Computed values

HSE06 gives Hf migration by the vacancy mechanism in wurtzite AlN (P63mc) (path: the lowest for long-range travel, on Al's site, paired with a vacancy of Al, charge -2) (remark: a rival form or path lies close; not checked against measurements) a migration volume ΔV_m = ∂E_m/∂P of 3.3 Å³, a rate of change of the diffusion barrier with equibiaxial tensile strain in the (001) plane of 81 meV/%, a lowest (signed) strain coefficient of the migration energy among orientations, under uniaxial tension along [100] of 5 meV/% and a maximum strain derivative of the migration barrier over orientations, uniaxial stress along [100] (tensile strain positive) of 47 meV/%.
HSE06 ΔSCF predicts that an O atom (bonded to 2 Si at 1.60 to 1.62 Å with an angle of 116°; 2.6 Å from the defect's centre; 4.1 Å into the amorphous Si2N2O from the interface) at a Si dangling bond (backed by two N and one O) with added OH (charge 0; 3.9 Å into the amorphous Si2N2O from the interface) in a stack of (001)Si/Si2N2O structure (remark: atoms' shifts narrowly missed their lab check; one small model of the interface) has an O 1s chemical shift relative to the same atom in the absence of the defect of 0.39 eV.
PBE0-D3(BJ)/SMD//B3LYP-D4 with no outer waters predicts that the aqueous conversion of [CoCl4(H2O)2]⁻ (octahedral, singlet) to [CoCl4]⁻ (tetrahedral, quintet) (mass-balanced with liquid-phase water) (remark: not checked against measurements; a closed shell was kept, though an open one is lower; a structure keeps a stray imaginary mode) has a Gibbs energy change under standard-state conditions at 25 °C of -79.3 kJ mol⁻¹.
RPA@PBEsol//r2SCAN+rVV10 gives adsorbed H2S on a fluorinated monoclinic HfO2 (-111) surface carrying 18.3 F atoms per nm² (non-dissociative adsorption, θ = 0.76 nm⁻²) (remark: not checked against measurements; the surface is metastable, as it has a lower form; a bond of the surface opens) an E_slab+ads − E_slab − E_ads,free of -0.58 eV.